Computed values

DFT-PBEsol predicts that Os2Pu (space group Fd-3m) has a density of states within about 0.2 eV of the Fermi energy of 2.183 states/eV per atom, a spin polarization P close to the Fermi level of 75.44 %, a Voigt–Reuss–Hill shear modulus of 36.84 GPa, an E_Hill of 105.1 GPa, a C11 of 273.0 GPa and a C12 of 220.2 GPa.
hybrid DFT (HSE06) predicts that Ga3Te4 (space group C2/m) has a density of states within about 0.2 eV of the Fermi energy of 0.177 states/eV per atom.
DFT (LDA) gives alpha-Ta2C (space group P-3m1) (+3.38% shear strain between [1-100] and [0001]) (remark: doubtful: the k-mesh, or the interpolation on it, may be too coarse) a density of states within about 0.2 eV of the Fermi energy of 0.264 states/eV per atom.
DFT (LDA) predicts that ordered Zr0.5Ti0.5TaN2 (space group Pmm2) (under biaxial strain of +1% in the (001) plane) has a density of states within about 0.2 eV of the Fermi energy of 0.357 states/eV per atom.
optB88-vdW gives Hf3PN (space group Cmcm) a density of states within about 0.2 eV of the Fermi energy of 0.296 states/eV per atom.
optB88-vdW gives Nb5PdTaTi (space group Immm) a density of states within about 0.2 eV of the Fermi energy of 1.296 states/eV per atom.
optPBE-vdW gives Mg3Rh2 (space group P-3m1) a density of states within about 0.2 eV of the Fermi energy of 0.370 states/eV per atom.
BEEF-vdW gives FeMnNi4Pt2 (space group Pmm2) (under biaxial strain of -1.6% in the (001) plane) a density of states within about 0.2 eV of the Fermi energy of 0.762 states/eV per atom, a spin polarization P close to the Fermi level of -30.22 % and a largest on-site spin moment of 3.425 μB.
TPSS predicts that Co3NbPtTa (space group R3m) has a density of states within about 0.2 eV of the Fermi energy of 1.362 states/eV per atom.
DFT-PBEsol predicts that Co3GeSi2Ti3 (space group P-6) (+1.5% [0001] uniaxial strain) has a density of states within about 0.2 eV of the Fermi energy of 0.722 states/eV per atom, a total energy per atom referenced to zero strain of 1.571 meV/atom and a tension-positive uniaxial stress of 3.021 GPa.
rev-vdW-DF2 gives ordered MgGeSe1.5Te1.5 (space group Cm) a density of states within about 0.2 eV of the Fermi energy of 0.158 states/eV per atom.
LDA (VWN) gives Ge2TaV2 (space group P4/mbm) (+2% [100] uniaxial strain) a density of states within about 0.2 eV of the Fermi energy of 0.766 states/eV per atom.
vdW-DF3-opt1 gives AuSbTe2 (space group Cmmm) a density of states within about 0.2 eV of the Fermi energy of 0.488 states/eV per atom.
TASK predicts that HfNbS6V (space group R3) has a density of states within about 0.2 eV of the Fermi energy of 0.378 states/eV per atom, a spin polarization P close to the Fermi level of 99.89 % and a largest on-site spin moment of 1.833 μB.
r²SCAN+rVV10 gives Ag8Pb (space group I4/mmm) (remark: doubtful: the k-mesh, or the interpolation on it, may be too coarse) a density of states within about 0.2 eV of the Fermi energy of 0.215 states/eV per atom.
DFT-PBEsol gives Cu3Mn (space group Pm-3m) (remark: not the ground state) a density of states within about 0.2 eV of the Fermi energy of 0.741 states/eV per atom, an average electron speed at the Fermi level of 3.150 10⁵ m/s, a spin polarization P close to the Fermi level of -70.03 %, a Voigt–Reuss–Hill shear modulus of 54.28 GPa, an E_Hill of 144.9 GPa and a C11 of 179.5 GPa.
hybrid DFT (HSE06) predicts that Cu2Sb-type AlGeMn (under biaxial strain of -1.5% in the (001) plane) has a density of states within about 0.2 eV of the Fermi energy of 0.332 states/eV per atom, a spin polarization P close to the Fermi level of -23.05 % and a largest on-site spin moment of 3.255 μB. As measured, unstrained AlGeMn (Cu2Sb type, P4/nmm) has an ordered moment of 1.7 μB (for Mn, M(I) site).
DFT (LDA) gives bcc V a density of states within about 0.2 eV of the Fermi energy of 1.808 states/eV per atom and an average electron speed at the Fermi level of 3.954 10⁵ m/s.
rev-vdW-DF2 predicts that ordered KRu2As1.5P0.5 (space group Amm2) has a density of states within about 0.2 eV of the Fermi energy of 0.527 states/eV per atom.
DFT (r2SCAN) gives Te4Ti3 (space group C2/m) a density of states within about 0.2 eV of the Fermi energy of 0.835 states/eV per atom.
DFT (r2SCAN) gives In6Mg2N (space group Fm-3m) (remark: doubtful) a density of states within about 0.2 eV of the Fermi energy of 0.308 states/eV per atom.
DFT-PBEsol gives AlCTi2 MAX phase a density of states within about 0.2 eV of the Fermi energy of 0.333 states/eV per atom, a Voigt–Reuss–Hill shear modulus of 120.9 GPa, an E_Hill of 284.2 GPa, a C11 of 320.6 GPa, a C12 of 65.77 GPa and a C13 of 64.45 GPa. Experimentally, it has a shear modulus of 119 GPa (polycrystal, 298 K, resonant ultrasound spectroscopy) and a Young's modulus of 277 GPa (MAX phase).
DFT (r2SCAN) gives MoTa5 (space group Cmmm) (at p = 16 GPa) a density of states within about 0.2 eV of the Fermi energy of 1.000 states/eV per atom.
MS-B86bl predicts that As3PbPd4Sr2 (space group P-4m2) has a density of states within about 0.2 eV of the Fermi energy of 0.537 states/eV per atom.
r²SCAN+rVV10 predicts that Hf6SnSi (space group Pm-3) has a density of states within about 0.2 eV of the Fermi energy of 1.121 states/eV per atom.
DFT (r2SCAN) predicts that Al2FeHf2Ir2Ni (space group P-4m2) has a density of states within about 0.2 eV of the Fermi energy of 0.422 states/eV per atom and a spin polarization P close to the Fermi level of 36.08 %.
DFT (r2SCAN) gives CoNiSe3 (space group R-3) a density of states within about 0.2 eV of the Fermi energy of 0.732 states/eV per atom.
DFT (r2SCAN) gives Hf3Mn2Ag (space group P4/mmm) (at 15 GPa) a density of states within about 0.2 eV of the Fermi energy of 0.570 states/eV per atom.
optPBE-vdW gives SSbSc (space group P4/nmm) (keeping the ScAsS lattice) (remark: doubtful: the k-mesh, or the interpolation on it, may be too coarse) a density of states within about 0.2 eV of the Fermi energy of 0.092 states/eV per atom.
vdW-DF2 predicts that L12 Cu3Pd (-1% [111] uniaxial strain) has a density of states within about 0.2 eV of the Fermi energy of 0.366 states/eV per atom, an average electron speed at the Fermi level of 7.207 10⁵ m/s, a total energy per atom referenced to zero strain of 0.584 meV/atom and a tension-positive uniaxial stress of -1.272 GPa.
PBEsol+SOC gives CoMn2Sc3 (space group P4/mmm) a density of states within about 0.2 eV of the Fermi energy of 1.119 states/eV per atom, a largest on-site spin moment of 2.329 μB and a magnitude of the largest atomic orbital magnetic moment of 0.021 μB.
DFT (r2SCAN) gives CoMg5Pd4 (space group P4/mmm) a density of states within about 0.2 eV of the Fermi energy of 0.358 states/eV per atom.